## La$_2$STe$_2$ (space group Cmc2$_1$), selenium atom occupying a tellurium lattice site (SeTe) (10-fold site), substituted fraction x = 1/12
HSE06 results
lattice constant a: 4.530 Å
lattice constant b: 17.82 Å
lattice constant c: 8.170 Å
mean distance from the doped site to its 10 nearest neighbours: 3.445 Å
change in volume per atom: -1.120 %

## CaAg6In6 (space group C2/m)
r2SCAN results
lattice constant a: 11.38 Å
lattice constant b: 9.698 Å
lattice constant c: 5.745 Å

## Hf6CoZn2 (space group P-62m), Nb substituting for Hf (13-fold site), 16.7% Nb
r2SCAN results
lattice constant a: 7.701 Å
lattice constant c: 3.220 Å
mean distance from the doped site to its 13 nearest neighbours: 3.035 Å
change in volume per atom: -2.546 %

## WMoTe4 (space group Pmn21), As substituting for Te (site 1 of 4), 6.25% As
r2SCAN+D3(BJ) results
lattice constant a: 3.501 Å
lattice constant b: 6.311 Å
lattice constant c: 13.83 Å
mean distance from the doped site to its 3 nearest neighbours: 2.574 Å
change in volume per atom: -1.891 %